First-principles data

We ran GW (G0W0 from PBE) on LiCl in P63mc (+4.5% shear strain between [0001] and [11-20]) and found that its calculated smallest valence-to-conduction band gap at the same k-point is 8.867 eV. Measurements on unstrained LiCl (NaCl structure, Fm-3m) find a band gap of 9.4 eV. When hexagonal VC₂ in P6/mmm (same cell size and shape as VB₂) is calculated with DFT (LDA), the net magnetic moment μ is 0.0 Bohr magnetons per atom. When HFeS2 in Cmcm is calculated with DFT-PBEsol, the net magnetic moment μ is 0.2 Bohr magnetons per atom. When Co3NiSi8 in Pm-3m is calculated with DFT-PBEsol, the formation energy from the elements is -0.6 eV atom⁻¹. We ran DFT-HSE06 on 15R-SiC and found that its calculated bandgap is 2.9 eV. As measured, it has a band gap of 3.0 eV (15R, indirect). When cubic BaCrO₃ in Pm3̄m (same cell size and shape as BaMoO₃) is calculated with DFT-r2SCAN, the avg. NN distance rNN is 2.188 Å and the mean Cr-site bond distance (CN = 6) is 2.021 Å. When trigonal CaMn₂SbBi in P3m1 (uniaxial strain ∥ [112̄0]: +1.6%, transverse dimensions constant) is calculated with DFT-PBEsol, the highest spin magnetic moment among all atomic sites is 3.825 μ_B. We ran r2SCAN+rVV10 on orthorhombic Lu₃TaO₇ in C222₁ and found that its calculated smallest valence-to-conduction band gap at the same k-point is 3.850 eV. When cubic BaSrZr₂O₆ in Fm3̄m (-0.8% (111) biaxial strain) is calculated with DFT-PBEsol, the a is 8.300 Å, the ρ is 5.848 g/cm3, the avg. NN distance rNN is 2.244 Å, the minimum first-shell coordination distance d_min of Ba is 2.920 Å, the maximum distance from Ba to its first-shell neighbors is 2.949 Å and the lattice strain perpendicular to the (111) planes is 0.659 %. When tetragonal FeMnCdPb in P4mm (at p = 1.5 GPa) is calculated with WC, the calculated bandgap is 0.0 eV. When orthorhombic Ba₃Ti₂SnO₉ in Cmmm is calculated with HSEsol, the calculated smallest valence-to-conduction band gap at the same k-point is 3.841 eV. When orthorhombic GaAlNBi in Pmm2 is calculated with PET-MAD-S 1.6 (machine-learned potential), the lowest zone-center optical phonon frequency (negative if imaginary) is 71.68 cm^-1. When B2 AuZn in Pm3̄m is calculated with DFT-PBEsol, the a is 3.129 Å, the ρ is 14.22 g/cm3 and the avg. NN distance rNN is 2.710 Å. As measured, it has a = 3.148 Å (β, CsCl type). When monoclinic GaAl₂BN₄ in Pm is calculated with DFT-HSE06, the calculated bandgap is 4.5 eV. When InGaNSb in R3m is calculated with PET-OMat-S (machine-learned potential), the elastic stiffness constant C44 is 20.04 GPa, the Poisson's ratio (Voigt–Reuss–Hill average) is 0.342, the speed of sound (longitudinal, polycrystalline) is 3.846 km/s, the polycrystalline transverse sound velocity is 1.886 km/s and the Debye characteristic temperature from elastic data is 223.7 K. We ran DFT-r2SCAN on trigonal Ta₂VN₃ in P3 (same cell size and shape as Ta₂NbN₃) and found that its avg. NN distance rNN is 2.060 Å and its average first-shell bond length around the V site is 2.103 Å. When tetragonal Sr₃Zr₂SnO₉ in P4/mmm is calculated with MACE-MPA-0 (machine-learned potential), the bulk elastic modulus is 148 GPa. When monoclinic Mg₂ScGa₃O₈ in Cm (+1.5% (001) biaxial strain) is calculated with DFT (LDA), the electron band mass is 0.29 m_e. When tetragonal Pt₂GeSi in P4/mmm is calculated with DFT-r2SCAN (remark: without LO-TO splitting), the maximum zone-center phonon frequency (no LO-TO splitting) is 163 cm^-1. When TiMo in Cmmm (+0.5% uniaxial strain along [010]) is calculated with DFT (LDA), the lowest zone-center optical phonon frequency (negative if imaginary) is 182.4 cm^-1. We ran PET-OMAD-S (machine-learned potential) on an atomically thin sheet of HfNI and found that its in-plane ⟨Y2D⟩ is 145.2 N/m. We ran DFT-r2SCAN on B4 MgO (under uniaxial strain of +2.4% in the [0001] direction) and found that its strain energy per atom is 1.538 meV/atom and its longitudinal stress in uniaxial tension (+) or compression (−) is 1.967 GPa. When an atomically thin sheet of Sb₂AsPO₈ is calculated with DFT-r2SCAN (remark: doubtful), the electron affinity χ is 2.7 eV. We ran DFT (LDA) on orthorhombic SiTiN₂F₂ in Cmmm (same cell size and shape as SiGeN₂F₂) and found that its net magnetic moment μ is 0.0 Bohr magnetons per atom. We ran DFT-HSE06 on an atomically thin sheet of In₂TeSe (uniaxial strain εyy = -2%, y in-plane and ⊥ shortest lattice vector) and found that its calculated bandgap is 1.8 eV. We ran DFT-PBE on AuCu3-type YSn3 in Pm-3m and found that its density of states N(E) averaged over approximately EF ± 0.2 eV is 0.564 states/eV per atom, its ⟨vF⟩ is 7.284 10⁵ m/s, its shear modulus (VRH average) is 16.21 GPa, its Hill Young's modulus EH is 44.42 GPa, its elastic stiffness constant C11 is 67.37 GPa and its elastic stiffness constant C12 is 51.93 GPa. We ran DFT-r2SCAN on InGa2As3 in Pm (Pm order with 50% unlike pairs) and found that its a is 7.126 Å, its lattice parameter b is 4.108 Å, its lattice parameter c is 10.07 Å, its ρ is 5.398 g/cm3, its avg. NN distance rNN is 2.483 Å and its ∠(a, c) of the conventional cell is 90.18 deg. When orthorhombic Ga₃AlAs₄ in Amm2 (at p = 8 GPa) is calculated with DFT-PBE (remark: doubtful), the electron band mass is 0.08 m_e. When rhombohedral Sc₂InAl₂N₅ in R3̄m (under uniaxial strain of +2% in the [0001] direction) is calculated with DFT-PBE, the mean atomic volume is 11 Å³ per atom. We ran DFT-PBE on cubic PbHfO₃ in Pm3̄m and found that its ρ is 10.06 g/cm3, its avg. NN distance rNN is 2.248 Å, its a is 4.153 Å and its mean Hf-site bond distance (CN = 6) is 2.076 Å. When rhombohedral Sn₄P₃ in R3̄m (uniaxial strain ∥ [112̄0]: +1.5%, transverse dimensions constant) is calculated with DFT-PBE, the avg. NN distance rNN is 2.738 Å, the minimum first-shell coordination distance d_min of Sn is 2.691 Å and the maximum distance from Sn to its first-shell neighbors is 3.004 Å. When rock-salt AgCl in Fm-3m (+0.5% biaxial strain in the (001) plane) is calculated with PBEsol+D3(BJ), the calculated bandgap is 0.9 eV. Experimentally, unstrained AgCl (rock-salt, Fm-3m) has a band gap of 3.2 eV (300 K, indirect).